| compound | system | method | Hirshfeld charge of the selenium atom [e] | Hirshfeld charge of the lone H atom attached to the central Se atom [e] | Hirshfeld partial charge on OSiMe3 [e] | Hirshfeld Nα − Nβ for the Se atom | unpaired spin population on the terminal H of the central Se from Hirshfeld analysis | Hirshfeld spin population on the trimethylsiloxy ligand |
|---|---|---|---|---|---|---|---|---|
| gaseous SeH(OSiMe3)⁻ | doublet, anion of: hydrido(trimethylsiloxo)selenium | ωB97X-D3(BJ) | -0.29 | 0.00 | -0.71 | 0.67 | 0.01 | 0.32 |